amorphous Si77La23 oxide was studied in r²SCAN+rVV10 (remark: a learned potential made the glass), where its ρ equals 3.334 g/cm3, its Young's modulus equals 64.1 GPa, its average cation coordination number equals 4.56, its mean nearest-neighbour bond distance equals 1.910 angstrom and its energy of formation equals -3.16 eV atom⁻¹.
amorphous Ta50Ti50 oxide was studied in r²SCAN+rVV10 (remark: a learned potential made the glass), where its ρ equals 6.184 g/cm3, its Young's modulus equals 103 GPa, its average cation coordination number equals 5.67, its mean nearest-neighbour bond distance equals 1.950 angstrom and its energy of formation equals -3.14 eV atom⁻¹.
Within r²SCAN+rVV10, glassy Ge–Te–Se (7 at.% Ge, 86 at.% Te and 7 at.% Se) (remark: a learned potential made the glass) is found to have a ρ of 5.537 g/cm3, a Young's modulus of 18.9 GPa, an average coordination number of 2.39, a mean nearest-neighbour bond distance of 2.765 angstrom and an energy of formation of 0.0916 eV atom⁻¹.
Within r²SCAN+rVV10, glassy aluminum magnesium tantalum oxide (Mg/(Al+Mg+Ta) = 0.34, Ta/(Al+Mg+Ta) = 0.07) (remark: a learned potential made the glass) is found to have a ρ of 3.653 g/cm3, a Young's modulus of 140 GPa, an average cation coordination number of 4.69, a mean nearest-neighbour bond distance of 1.897 angstrom and an energy of formation of -3.13 eV atom⁻¹.
Within r²SCAN+rVV10, glassy tin silicon tungsten oxide (Si/(Sn+Si+W) = 0.12, W/(Sn+Si+W) = 0.08) (remark: a learned potential made the glass) is found to have a ρ of 6.204 g/cm3, a Young's modulus of 120 GPa, an average cation coordination number of 5.62, a mean nearest-neighbour bond distance of 2.012 angstrom and an energy of formation of -1.90 eV atom⁻¹.
Within r2SCAN, glassy tin zinc tungsten oxide (Zn/(Sn+Zn+W) = 0.25, W/(Sn+Zn+W) = 0.15) (remark: a learned potential made the glass) is found to have a static relative permittivity ε<sub>r</sub> of 15.2.
glassy SiYON (26.2 at.% Si, 9.2 at.% Y, 61.4 at.% O and 3.2 at.% N) was studied in HSE06 (remark: a learned potential made the glass), where its calculated band gap including tail states equals 5.19 eV.
amorphous Ge23As7Se39S31 was studied in r²SCAN with HSE06's shift (remark: a learned potential made the glass), where its refractive index at 1550 nm equals 2.317.
glassy (In<sub>0.7</sub>Ga<sub>0.3</sub>)<sub>2</sub>O<sub>3</sub> was studied in r²SCAN+rVV10 (remark: a learned potential made the glass), where its ρ equals 6.396 g/cm3, its Young's modulus equals 108 GPa, its average cation coordination number equals 5.28, its mean nearest-neighbour bond distance equals 2.092 angstrom and its energy of formation equals -1.84 eV atom⁻¹.
Within r²SCAN with HSE06's shift, glassy indium silicon oxide (Si/(In+Si) = 0.26) (remark: a learned potential made the glass) is found to have a refractive index at 633 nm of 1.946.
glassy Si–Te–Se (35 at.% Si, 48 at.% Te and 17 at.% Se) was studied in r²SCAN+rVV10 (remark: a learned potential made the glass), where its ρ equals 4.028 g/cm3, its Young's modulus equals 15.0 GPa, its average coordination number equals 2.72, its mean nearest-neighbour bond distance equals 2.470 angstrom and its energy of formation equals -0.0895 eV atom⁻¹.
amorphous Hf50Ba24Si18Zr8 oxynitride with 22% N was studied in r²SCAN+rVV10 (remark: a learned potential made the glass), where its ρ equals 6.894 g/cm3, its Young's modulus equals 95.0 GPa, its average cation coordination number equals 5.91, its mean nearest-neighbour bond distance equals 2.277 angstrom and its energy of formation equals -3.04 eV atom⁻¹.
Within r²SCAN with HSE06's shift, glassy hafnium titanium aluminum zirconium oxide (Ti/(Hf+Ti+Al+Zr) = 0.31, Al/(Hf+Ti+Al+Zr) = 0.15, Zr/(Hf+Ti+Al+Zr) = 0.12) (remark: a learned potential made the glass) is found to have a calculated Tauc-plot optical bandgap of 4.33 eV and a refractive index at 633 nm of 2.158.
glassy Ge–Sb–Te–Se (36 at.% Ge, 16 at.% Sb, 31 at.% Te and 17 at.% Se) was studied in r²SCAN with HSE06's shift (remark: a learned potential made the glass), where its refractive index at 1550 nm equals 4.621.
Within r2SCAN, glassy HfAlON (26.8 at.% Hf, 9.9 at.% Al, 52.5 at.% O and 10.7 at.% N) (remark: a learned potential made the glass) is found to have a static relative permittivity ε<sub>r</sub> of 18.5.
Within r²SCAN+rVV10, a-HfO2-ZrO2 (36 mol% ZrO2, balance HfO2) (remark: a learned potential made the glass) is found to have a ρ of 8.020 g/cm3, a Young's modulus of 148 GPa, an average cation coordination number of 6.39, a mean nearest-neighbour bond distance of 2.114 angstrom and an energy of formation of -3.70 eV atom⁻¹.
Within r²SCAN+rVV10, glassy Si<sub>0.25</sub>B<sub>0.75</sub>:H (20 at.% H, mass density 1.892 g cm⁻³) (remark: a learned potential made the glass) is found to have a Young's modulus of 113 GPa, an average coordination number of 5.38, a mean nearest-neighbour bond distance of 1.891 angstrom, an energy of formation of 0.180 eV atom⁻¹ and a p of -1.4 GPa.
glassy tin indium silicon tungsten oxide (In/(Sn+In+Si+W) = 0.19, Si/(Sn+In+Si+W) = 0.18, W/(Sn+In+Si+W) = 0.18) was studied in r²SCAN+rVV10 (remark: a learned potential made the glass), where its ρ equals 5.951 g/cm3, its Young's modulus equals 97.5 GPa, its average cation coordination number equals 5.34, its mean nearest-neighbour bond distance equals 1.982 angstrom and its energy of formation equals -2.05 eV atom⁻¹.
Within r2SCAN, glassy boron magnesium oxide (Mg/(B+Mg) = 0.3) (remark: a learned potential made the glass) is found to have a static relative permittivity ε<sub>r</sub> of 5.44.
glassy SiLaZrON (19.8 at.% Si, 11.7 at.% La, 7.4 at.% Zr, 39.8 at.% O and 21.4 at.% N) was studied in r²SCAN with HSE06's shift (remark: a learned potential made the glass), where its calculated Tauc-plot optical bandgap equals 4.02 eV and its refractive index at 633 nm equals 2.037.
Within r2SCAN, glassy Sn-Si-O (cation ratio Sn:Si = 76:24) (remark: a learned potential made the glass) is found to have a static relative permittivity ε<sub>r</sub> of 12.4.
glassy hafnium tantalum yttrium silicon oxide (Ta/(Hf+Ta+Y+Si) = 0.25, Y/(Hf+Ta+Y+Si) = 0.14, Si/(Hf+Ta+Y+Si) = 0.07) was studied in r2SCAN (remark: a learned potential made the glass), where its static relative permittivity ε<sub>r</sub> equals 17.5.
Within r²SCAN+rVV10, glassy Ge–Si–As–Se (17 at.% Ge, 15 at.% Si, 8 at.% As and 60 at.% Se) (remark: a learned potential made the glass) is found to have a ρ of 3.904 g/cm3, a Young's modulus of 17.4 GPa, an average coordination number of 2.70, a mean nearest-neighbour bond distance of 2.360 angstrom and an energy of formation of -0.254 eV atom⁻¹.
amorphous Si84Al10B6 oxide was studied in r²SCAN+rVV10 (remark: a learned potential made the glass), where its ρ equals 2.235 g/cm3, its Young's modulus equals 66.9 GPa, its average cation coordination number equals 3.94, its mean nearest-neighbour bond distance equals 1.616 angstrom and its energy of formation equals -2.96 eV atom⁻¹.